Computed values

r2SCAN+U predicts that NiVAsO6 in P-31c (remark: has imaginary modes) has a largest imaginary phonon frequency of -72 1/cm and an upper limit of the phonon spectrum of 748 1/cm. HSE06 + SOC predicts that conduction electrons in Y$_{3}$In$_{3}$HfSe$_{8}$ in R$\bar{3}$m has a Seebeck coefficient (1e+18 cm⁻³ doping, 300 K) of -483 μV/K, a Seebeck coefficient (1e+19 cm⁻³ doping, 300 K) of -287 μV/K, a Seebeck coefficient (1e+20 cm⁻³ doping, 300 K) of -112 μV/K and a Seebeck coefficient (1e+21 cm⁻³ doping, 300 K) of -20 μV/K. r2SCAN+rVV10 gives AsI3 in R-3 (at 300 K) a lattice thermal conductivity along the a axis within a single 100 nm grain of 0.63 W m-1 K-1, a lattice thermal conductivity along the b axis within a single 100 nm grain of 0.63 W m-1 K-1 and a lattice thermal conductivity along the c axis within a single 100 nm grain of 0.29 W m-1 K-1. GGA-PBEsol predicts that Ba$_{4}$Nb$_{14}$O$_{23}$ in Cmmm has a phonon energy at 50% accumulation of the 77 K electrical resistivity of 19 meV. HSE06 + SOC predicts that CuIn3P2Te2 in P-4m2 has an undoped a-axis Seebeck coefficient at 600 K of -346 μV/K, an undoped a-axis Seebeck coefficient at 900 K of -237 μV/K, an intrinsic Seebeck coefficient along the c axis at 600 K of -535 μV/K and an intrinsic Seebeck coefficient along the c axis at 900 K of -400 μV/K. PBEsol + SOC predicts that Zr$_{4}$Sb$_{2}$AsP in P$\bar{3}$m1 has a temperature coefficient of resistivity at 300 K of 0.37 % per K, a ρ(77 K) of 5.1 μΩ cm, a 8 nm wire resistivity at 300 K along the best of three axes of 72 μΩ cm, a current-weighted average electron MFP ⟨ℓ⟩ at 300 K of 13 nm, a Drude lifetime τ$_{D}$ at T = 300 K of 27 fs and a carrier thermal conductivity at 300 K according to the Wiedemann–Franz law of 20 W m-1 K-1. r²SCAN gives Föppl-structure lithium peroxide a per-axis rms displacement of Li atoms from equilibrium at 298 K of 0.106 Å and a per-axis rms displacement of O atoms from equilibrium at 298 K of 0.085 Å. r²SCAN gives Sr(NO$_{3}$)$_{2}$ (strontium nitrate) in Fdd2 a static dielectric constant κ of 9.2. Experimentally, Sr(NO3)2 (Sr(NO3)2 structure, Pa-3) has a static permittivity of 5.18 (single crystal, 298 K). r²SCAN gives CaAgSb in Pnma a static dielectric constant κ of 20.3. r²SCAN predicts that Cu$_{2}$MgSiS$_{4}$ in Pmn2$_{1}$ has an elastic stiffness C44 of 26.9 GPa, an elastic stiffness C55 of 27.7 GPa and an elastic stiffness C66 of 29.7 GPa. r2SCAN + SOC predicts that electrons in LiSr3SbO6 in R-3c has a Seebeck coefficient (1e+18 cm⁻³ doping, 600 K) of -474 μV/K, a Seebeck coefficient (1e+19 cm⁻³ doping, 600 K) of -279 μV/K and a Seebeck coefficient (1e+20 cm⁻³ doping, 600 K) of -111 μV/K. r2SCAN + SOC gives electrons in Al4CON2 in I-42m a Seebeck coefficient (1e+18 cm⁻³ doping, 300 K) of -379 μV/K, a Seebeck coefficient (1e+19 cm⁻³ doping, 300 K) of -190 μV/K and a Seebeck coefficient (1e+20 cm⁻³ doping, 300 K) of -57 μV/K.